Computed values

Si: the Si(001) surface with 2 N and 2 H added, structure bec6ad by r²SCAN => ΔE vs. initial structure -0.24 eV
SiC: 4H-SiC with 2 N and 1 Si added, structure 3bf0b2 by PBEsol => ΔE vs. initial structure -3.96 eV